First-principles data

compound, symmetry, system, theory, remark, result
clean Cu(111), -, "reaction WCl5 → WCl4* + Cl*, 0.88 nm² cell, gas at 10 Pa", transition-state theory on r²SCAN+rVV10, "this method missed its lab check on sticking probabilities; the product can fall back, so it assumes a further step that takes 1 s", "log10(r_net / s⁻¹) per site at 150 °C, competing reactions neglected 2.9; log10(r_net / s⁻¹) per site at 250 °C, competing reactions neglected 2.4; log10(r_net / s⁻¹) per site at 350 °C, competing reactions neglected 2.0; log10(r_net / s⁻¹) per site at 450 °C, competing reactions neglected 1.8"
a vacancy of O at the 180° domain wall on (010) in polar orthorhombic (Pca21) HfO2, -, "with the tetragonal pattern reversed and the polar layers in register, which is locally Pbca, charge +2, defect at (0.25, 0.75, 0.25) of the non-polar parent's cell, 3-fold O site, one defect per 53 Å² of wall", HSE06 on r²SCAN+rVV10 geometries, "not checked against measurements; uncorrected for its images' field, which can attract the wall", Eb to the domain wall (positive if attractive) -0.005 eV; magnitude of the defect energy difference between the two domains 0.003 eV
N vacancy near the heterointerface of Al0.25Ga0.75N grown pseudomorphically on GaN(0001), -, "3.6 Å into the GaN from interface 2, the N face, (000-1), of GaN against Al0.25Ga0.75N, at a site bonded to 4 Ga", DFT-HSE06, one site in one model; a metastable level; this method missed its lab check, +2/+1 CTL relative to the Al0.25Ga0.75N VBM 0.60 eV; energy from the +2/+1 defect transition level up to the Al0.25Ga0.75N CBM 3.12 eV
diamond cubic Si, Fd-3m, "interstitial Rh, charge 0, spin 1/2, about C2v symmetry, nucleus: Si with 4 Si at 2.32 to 2.40 Å and 1 Rh at 2.41 Å, 2.41 Å from the atom with the most spin, mean of 2 alike", DFT-HSE06, sensitive to the k-mesh; the isotropic part lacks core polarization, ²⁹Si A-tensor principal component of least magnitude 0.07 MHz; middle principal silicon-29 HFC value by magnitude 1.02 MHz; ²⁹Si principal hyperfine coupling constant of largest magnitude -26.5 MHz
hydroxylated monoclinic ZrO2(-111) (bridging OH density 4.5 nm⁻²), -, "band of the bend of OH bonded to Hf and Zr (the highest in wavenumber of 3 such; one mode per cell) at the reacting site after the step O-H* + HfCl4 → O-HfCl3* + HCl, 1.3 nm² cell", DFT-PBEsol, such values missed their lab check in r2SCAN+rVV10; the product may have lower forms, harmonic wavenumber 727 cm-1
hydroxylated α-Al2O3(0001) surface with 15.3 bridging OH groups per nm², -, "band of the O-H stretch of weakly hydrogen-bonded OH bonded to two Al (mixed with the O-H stretch of hydrogen-bonded OH bonded to two Al; one mode per cell) at the reacting site before the step O-H* + O-MoF5* → (O)2MoF4* + HF (earlier: MoF6 binds at O-H and loses F as HF), 1.4 nm² cell", DFT-PBEsol, "not checked against measurements; rough, from few k-points", in-plane IR intensity per cell (x + y) 6.6 km/mol
"absorbed moisture (a single H2O, molecular or as two -OH groups) in amorphous indium-gallium-zinc oxide with a metal atom ratio of 3:1:1", -, "mean over sites beside voids, Fermi level at the conduction band minimum, against water vapour", DFT-HSE06, "a learned potential made the glass; not checked against measurements, and a related check on crystals missed; without dispersion", "formation energy (charge 0, as two hydroxyls) -0.90 eV; formation energy (charge 0, as a whole molecule) -0.42 eV"
single gas-phase pair of neutral Li and Mo atoms, -, "lowest electronic state found, spin-unrestricted", scalar-relativistic r²SCAN, -, 2M_S at R = 0.35 Å 3; 2M_S at R = 0.4 Å 3; 2M_S at R = 0.45 Å 3; 2M_S at R = 0.5 Å 3; 2M_S at R = 0.6 Å 1; 2M_S at R = 0.7 Å 1
polar dissociation of an isolated PH(CF3) molecule by electron impact to isomerized P(CF3)⁺ and H⁻, -, -, r²SCAN-D4//ωB97X-D3(BJ), not checked against measurements, thermodynamic threshold (T = 0 K) 10.67 eV
clean Si0.75Ge0.25(001)-2×1, -, "reaction SiH4(g) → SiH3* + H* (dissociative adsorption) at the two atoms of one dimer (bare Si and bare Si), 2.41 nm² cell", RPBE//r²SCAN+rVV10, r2SCAN+rVV10 missed its lab check on barriers; one random arrangement of the alloy, activation energy from the adsorbed state 0.17 eV; transition-state energy relative to the separated reactants 0.33 eV; activation energy for the back reaction 1.97 eV; energetic span of the reaction path (largest rise from any state to a later one) 0.33 eV
amorphous In-Ga-Zn oxide (In:Ga:Zn = 4:1:1), -, "10 O atoms (those within 4 Å of the defect) at an O vacancy holding one H (charge -1; as H on metal; the missing O was bonded to 3 In and 1 Ga; nearest metals In at 2.2 Å, In at 2.2 Å, Ga at 2.6 Å, In at 2.9 Å and In at 3.0 Å)", DFT-r2SCAN, "not checked against measurements; a learned potential made the glass; metals trap two of the electrons, and in HSE06 such forms are almost never as stable as charge +1; includes a lasting rearrangement of the glass; without the cell's charged background, about 0.2 eV higher per unit of positive charge", average defect-induced change in the initial-state O 1s binding energy of the same atoms 0.04 eV
MgO (magnesium oxide), Fm-3m, "H interstitial, charge 0, spin 1/2, about Td symmetry, nucleus: H with 4 Mg at 1.86 to 1.87 Å and 4 O at 1.92 to 1.93 Å, part of the defect and with the most spin", DFT-HSE06, this charge is never the stable one, ¹H A-tensor principal component of least magnitude 1211 MHz; ¹H principal hyperfine coupling constant (intermediate in magnitude) 1211 MHz; largest-magnitude principal value of the ¹H hyperfine tensor 1211 MHz
"hydrogenated amorphous silicon carbide (a-SiC:H, 42 at.% H, Si40C44H60 cell)", -, "reaction Si-CH3 + H2O → Si-OH + CH4 of one molecule with one Si-CH3 bond, at one 1.85 Å bond picked for a low transition state, with the attacked Si bonded to 4 C, and the leaving C to 3 H and 1 Si at angles of 105°, 111° and 116° to the bond", r²SCAN on r²SCAN+rVV10 geometries, the same calculation in r2SCAN+rVV10 missed its lab check on reaction energies; the glass is a bond-switching model, "energy change on reaction (starting from the free gas and the empty glass, by-product lost to the gas phase, negative if energetically favoured) -1.47 eV"
"Ge-doped β-Ga2O3 (C2/m, 8.33% of Ga sites substituted, 3.2×10²¹ cm⁻³)", -, "periodic array of neutral dopants, site beside 4 O, at the undoped r2SCAN lattice, site symmetry m, no spin-orbit coupling", HSE06 on r²SCAN geometries, "this method missed its lab check; another form is close in energy, and other methods may prefer it", "optical bandgap increase with EF raised rigidly in the undoped host bands to give the same electron count 1.958 eV; m*e,opt of the undoped host in the RBA at matched carrier density 0.564 m0; bare plasma energy for the same number of electrons in the rigid bands of the undoped host 2.78 eV"
single gas-phase pair of neutral Ca and Ga atoms, -, "lowest electronic state found, spin-unrestricted", scalar-relativistic Hartree-Fock, unlike r2SCAN's, 2M_S at R = 1.6 Å 3; 2M_S at R = 2.6 Å 1
clean Ru(0001), -, "C atom (bonded to 3 H and Hf; one of 2 alike) of intact adsorbed HfCp2Me2, coverage 0.99 per nm²", r²SCAN+rVV10, "at best metastable, as a reacted form is lower", smallest bonded C–H distance 1.09 Å; distance from C to its farthest bonded H neighbor 1.10 Å; C–Hf bond length 2.23 Å; height z (z = 0 at the top heavy atom of the adsorbate-free surface) 5.1 Å